DFT results

ωB97M-V/SMD//B3LYP-D4 run on intermediate formed during Ga–O scission of Ga(OH)2(H2O)-OGa(OH)2(H2O) (Ga2O3 model cluster) by H2PO4⁻ in water, 3 further explicit waters, etchant at 1 mol/L, a path on which the metal first binds the new group; at this point: with the bond whole and a new group other than water on the metal finished: Wiberg bond index (WBI) for the Ga-O bond to the departing group = 0.49, IAO atomic charge at the Ga centre = 1.36 e, leaving-oxygen IAO charge = -0.84 e
ωB97M-V/SMD//B3LYP-D4 run on the first transition state in the aqueous cleavage of the Ga-O bond of Ga(OH)2(H2O)-OGa(OH)2(H2O) (a cluster model of Ga2O3) by H2O2 (keeping its O-O bond), 3 further explicit waters, etchant at 1 mol/L, a path on which the metal first binds the new group; at this point: Ga-O forms finished: Wiberg bond index (WBI) for the Ga-O bond to the departing group = 0.50, IAO atomic charge at the Ga centre = 1.36 e, leaving-oxygen IAO charge = -0.83 e, Wiberg bond order (WBO) of the forming gallium–oxygen bond = 0.10
ωB97M-V/SMD//B3LYP-D4 run on second intermediate in the aqueous cleavage of the Ga-O bond of Ga(OH)2(H2O)-OGa(OH)2(H2O) (a cluster model of Ga2O3) by two HF, 3 further explicit waters, etchant at 1 mol/L, its parts already together, a path on which the metal first binds the new group; at this point: with the bond whole and a new group other than water on the metal finished: Wiberg bond index (WBI) for the Ga-O bond to the departing group = 0.40, IAO atomic charge at the Ga centre = 1.37 e, leaving-oxygen IAO charge = -0.82 e
ωB97M-V/SMD//B3LYP-D4 run on the first transition state in the aqueous cleavage of the Ga-O bond of Ga(OH)2(H2O)-OGa(OH)2(H2O) (a cluster model of Ga2O3) by HBr, 3 further explicit waters, etchant at 1 mol/L, its parts already together, a path on which the metal first binds the new group; at this point: Ga-Br forms finished: Wiberg bond index (WBI) for the Ga-O bond to the departing group = 0.47, IAO atomic charge at the Ga centre = 1.31 e, leaving-oxygen IAO charge = -0.82 e, Wiberg bond order (WBO) of the forming gallium–bromine bond = 0.23